Computed values

crystal	case	functional	remark	infrared intensity (per cell, field normal to the surface) [km/mol]
hydroxylated α-cristobalite SiO$_2$(101) (single silanols, 4.9 OH/nm²)	band of the O-H stretch of weakly hydrogen-bonded OH bonded to Si (one mode per cell) at the reacting site before the step Ta-O-H* + HfCl4 → Ta-O-HfCl3* + HCl (earlier: TaCl5 binds at O-H and loses Cl as HCl, then H2O replaces the grafted group's Cl with OH, releasing HCl (four times)), 1.6 nm² per periodic cell	GGA-PBEsol	not checked against measurements	12